Simulation summary

a (11$\bar{2}$0)-oriented AlScMgO$_{4}$ surface [R3m, rhombohedral] (4.9 Å thick layer) was studied in PBE (remark: doubtful: it includes the strain energy of another functional's geometry), where its surface energy equals 1.34 J m⁻².

Within revPBE, the (111) surface of Co [Fm-3m] (12.2 Å film) (remark: doubtful: it includes the strain energy of another functional's geometry) is found to have a surface energy of 1.91 J m⁻². Experimentally, Co (Fm-3m) has a mean surface energy of 1.95 J/m² (solid at melting point).

a (0001)-oriented β-tin nitride surface [P6$_{3}$/m, hexagonal] (5.2 Å thick layer) was studied in PBE (remark: doubtful: it includes the strain energy of another functional's geometry), where its surface energy equals 1.52 J m⁻².

Within LDA, a (11$\bar{2}$0)-oriented rhombohedral aluminum carbide surface [R$\bar{3}$m, rhombohedral] (5.0 Å thick layer) (remark: doubtful: it includes the strain energy of another functional's geometry) is found to have a surface energy of 2.23 J m⁻².

The (10-10) surface of ZrN [P63/mmc] (11.0 Å film) was studied in PBEsol, where its surface energy equals 2.38 J m⁻².

Within r2SCAN+D3(BJ), a (11$\bar{2}$0)-oriented wurtzite aluminum phosphide surface (5.8 Å thick layer) (remark: doubtful: it includes the strain energy of another functional's geometry) is found to have a surface energy of 1.15 J m⁻².

Within PBE, the (11-20) surface of MnCo [P-6m2] (7.3 Å film) (remark: doubtful: it includes the strain energy of another functional's geometry) is found to have a surface energy of 3.42 J m⁻².

Within PBEsol, the (010) surface of LiMg2Sn [Cm] (6.7 Å film) (remark: doubtful: it includes the strain energy of another functional's geometry) is found to have a surface energy of 0.59 J m⁻².

Within PBE, a (010)-oriented AlCuNi surface [Cm, monoclinic] (5.5 Å thick layer) is found to have a surface energy of 1.58 J m⁻².

Within PBE, a (100)-oriented ZnSrNF surface [P4/nmm, tetragonal] (3.7 Å thick layer) (remark: doubtful: it includes the strain energy of another functional's geometry) is found to have a surface energy of 0.58 J m⁻².

Within PET-OMAD-S (machine-learned potential), a (100)-oriented Si$_{3}$CGe$_{2}$ surface [I$\bar{4}$m2, tetragonal] (5.4 Å thick layer) is found to have a surface energy of 1.16 J m⁻².

a (11$\bar{2}$0)-oriented SnRbCsF$_{6}$ surface [P3m1, trigonal] (6.2 Å thick layer) was studied in revPBE (remark: doubtful: it includes the strain energy of another functional's geometry), where its surface energy equals 0.34 J m⁻².